Computed values

With r2SCAN, we obtain for BiRuSc2 (space group P4/mmm) a formation energy of -0.58 eV/atom.
With r2SCAN+rVV10, we obtain for NaCdSbTe3 (space group P21/m) a volume of 32.4 Å³/atom.
Calculations on Li2NaAsBr6 (space group R3) with r2SCAN+rVV10 yield a mean electron effective mass of 3.90 m_e.
Calculations on AlZr3 (space group Pmmn) with r2SCAN yield a field gradient Vzz (Al) of 0.71 ×10²¹ V/m², a field gradient's asymmetry (Al) of 0.06, a quadrupole coupling size (Al) of 2.52 MHz and a highest NQR line (Al) of 0.754 MHz.
Calculations on Au3YSi2 (space group C2/m) with r2SCAN yield a nearest neighbours (Si–Si) of 2.32 Å, a nearest neighbours (Au–Si) of 2.41 Å and a nearest neighbours (Y–Au) of 3.09 Å.
With r2SCAN, we obtain for Ru6Mn7 (space group C2) a volume of 13.2 Å³/atom.
Calculations on Eu2O2(CO3) (space group Cmcm) with r2SCAN yield a mean Bader charge (Eu) of 2.11 e, a mean Bader charge (C) of 2.37 e and a mean Bader charge (O) of -1.32 e.
With r2SCAN+U, we obtain for CoSnP2O8 (space group P2_1/m) an energy above hull of 34 meV/atom, a density of 4.28 g/cm³ and a formation energy with spin-orbit coupling of -2.166 eV/atom.
Calculations on PdCaSi (space group P2_1/c) with r2SCAN yield a nearest neighbours (Pd–Si) of 2.41 Å and a nearest neighbours (Ca–Pd) of 2.92 Å.
Calculations on RhPd2Si (space group Fmmm) with r2SCAN yield a width of hyperbolic range of 0.00 eV and a mean interband ε2 from 800 to 2500 nm of 39.
With r2SCAN+rVV10, we obtain for Ba4S (space group Pm-3m) a mean Bader basin volume (Ba) of 53.2 Å³ and a mean Bader basin volume (S) of 37.6 Å³.
Calculations on SnPtSe4 (space group C2/m) with r2SCAN+rVV10 yield a hole mass (at 5° from the normal to the bc plane) of 0.19 m_e, a hole mass (at 5° from c) of 0.99 m_e and a hole mass (along b) of 1.2 m_e.
With r2SCAN, we obtain for Co2Ti3Zr4 (space group C2/m) a volume of 18.6 Å³/atom.
Calculations on ZrPt2O6 (space group P-31m) with r2SCAN yield a bulk modulus of 223 GPa.
Calculations on PuTm3Cs3S8 (space group R-3m) with r2SCAN+rVV10 yield an effective density of valence states at 300 K of 6.8e+19 per cm³, a distance to the next valence band of its spin of 0.00 eV and a distance to the valence top of the other spin of 0.42 eV.
Calculations on Sn3LaS6 (space group P2_1/m) with r2SCAN+rVV10 yield an electrons per atom (filled shells, La 5d) of 1.8, an electrons per atom (filled shells, La 4f) of 0.2, a band centre from the Fermi level (filled shells, La 4f) of -2.50 eV, an electrons per atom (filled shells, Sn 5s) of 1.5, a band centre from the Fermi level (filled shells, Sn 5s) of -7.07 eV and an electrons per atom (filled shells, Sn 5p) of 1.8.